Task: estimate the GFN1-xTB (tight binding) result for Si3Ge5 [P-43m].
Answer: Hill-averaged shear modulus G$_H$ 37.60 GPa, Young's modulus (Voigt–Reuss–Hill average) 96.46 GPa, elastic stiffness coefficient c$_{11}$ 111.2 GPa, elastic stiffness coefficient c$_{12}$ 55.30 GPa, elastic stiffness coefficient c$_{44}$ 45.85 GPa and Voigt-Reuss-Hill Poisson ratio ν$_{VRH}$ 0.283

Q: What does DFT-PBEsol give for a neutral Si-site vacancy in cadmium silicon diarsenide (CdSiAs$_2$) [R3m] (28-atom simulation cell)?
A: The density of electronic states g(E) within roughly 0.4 eV on either side of the Fermi level is 0.269 states/eV per atom.

Task: estimate the DFT-PBE result for GeSi$_2$N$_4$ [P2$_1$/m].
Answer: calculated maximum bandgap in the neighbourhood of the Fermi energy 3.912 eV and calculated highest occupied to lowest unoccupied eigenvalue gap 3.912 eV

Q: What does MACE-MPA-0 (machine-learned potential) give for a neutral As vacancy (next to 2 Al) in Ba3AlAs3 [Cmce] (28-atom cell, from the pure elements)?
A: The defect formation enthalpy ΔH$_f$ is 2.85 eV.